[DFT-HSE06] W0.513Mo0.487S2 [R3m], random solid solution: calculated band gap = 1.5 eV
[DFT-HSE06] In1.5Rh0.5O3 [R-3c], random alloy: calculated band gap = 2.1 eV
[DFT-r2SCAN] Ni2O(PO4) [I41/amd]: calculated band gap = 0.0 eV
[r²SCAN+rVV10] BaSrCuSi [R3m]: calculated band gap = 0.0 eV
[DFT-HSE06] Gd2Si0.25Ge0.75O5 [P21/c], random alloy: calculated band gap = 5.8 eV
[DFT-HSE06] Fe0.125Si2.875N4 [P6_3/m], random solid solution: calculated band gap = 0.8 eV
[r²SCAN+rVV10] MoNF3 [P-1]: calculated band gap = 2.7 eV
[DFT-r2SCAN] SrMg2O3 [Immm]: calculated band gap = 4.1 eV
[DFT-r2SCAN] In4Sn3O12 [P1]: calculated band gap = 1.8 eV; vs experiment: In4Sn3O12 (phase not stated): optical gap = 3.5 eV (film, 1e+21 carriers per cm³, 298 K, rough value, sputtered at room temperature, degenerate n-type, optical transmission)
[DFT-HSE06] Mg0.875Zn0.125GeAs2 [I-42d], random solid solution: calculated band gap = 1.4 eV
[DFT-HSE06] Zn0.75Co0.25PtF6 [R-3], random solid solution: calculated band gap = 3.4 eV
[DFT-HSE06] Gd0.083Ga1.917O3 [C2/m], random solid solution: calculated band gap = 4.1 eV